Task: estimate the r2SCAN meta-GGA result for the silver indium gallium telluride Ag3In2GaTe6 in C2, monoclinic.
Answer: lowest optical phonon frequency at Γ (imaginary shown as negative) 30.03 cm-1

Q: What does HISS give for ordered GaP0.6Sb0.4 in R3m, rhombohedral (+1.6% strain applied along the [11-20] axis)?
A: The cell volume per atom is 23.4 Å3/atom.

Task: estimate the r²SCAN+rVV10 result for NiSiS3 in C2/m, monoclinic (remark: doubtful).
Answer: hole conductivity effective mass (directional harmonic mean) 1.993 mₑ

Q: What does DFT (PBEsol) give for K2TlAsCl6 in R3, rhombohedral?
A: The lowest optical phonon frequency at Γ (imaginary shown as negative) is 49.22 cm-1, the mean high-frequency relative permittivity is 3.959 and the polarization-averaged long-wavelength refractive index is 1.990.

Task: estimate the DFT-LDA result for CSi3 in P-4m2, tetragonal.
Answer: DOS within ~0.2 eV of EF 0.152 states/eV per atom and Fermi-surface average of vF 4.079 10⁵ m/s

Task: estimate the HSE06 hybrid DFT result for the Ti-Nb-Fe compound Ti2Nb3Fe in R-3m, rhombohedral.
Answer: formation enthalpy 0.22 eV per atom

Task: estimate the N12 result for HgZn3SeTe3 in R3m, rhombohedral.
Answer: formation enthalpy -0.35 eV per atom

Q: What does r²SCAN+rVV10 give for the cesium lead antimonide CsPbSb in P3m1, trigonal?
A: The cell volume per atom is 42.4 Å3/atom.

Q: What does PET-OMat-S (machine-learned potential) give for Y2Ta2GeSi in P4mm, tetragonal?
A: The formation enthalpy is -0.61 eV per atom.

Q: What does DD-r²SCANH give for AlSiCN in P3m1, trigonal (-0.8% strain applied along the [11-20] axis)?
A: The calculated energy band gap is 4.87 eV.

Q: What does DFT (PBEsol) give for KNaLiVTe4 in I-4, tetragonal?
A: The C44 is 3.40 GPa.

Q: What does HISS give for In2Ga2BAs5 in I-4m2, tetragonal?
A: The calculated energy band gap is 0.97 eV.

Task: estimate the SG4 result for La2Cu2GeAl in P-6m2.
Answer: DOS within ~0.2 eV of EF 0.845 states/eV per atom

Task: estimate the HSE06 hybrid DFT result for TaNbCN in Imm2, orthorhombic (in the unit cell of TaMoCN).
Answer: calculated energy band gap 0.00 eV

Task: estimate the HSE06 hybrid DFT result for LiAgGa2Te4 in I-4 (+2.4% uniaxial strain along [110]).
Answer: cell volume per atom 30.7 Å3/atom

Task: estimate the rev-vdW-DF2 result for the hafnium tin carbide HfSn2C3 in P3m1, trigonal.
Answer: hole conductivity effective mass (directional harmonic mean) 0.497 mₑ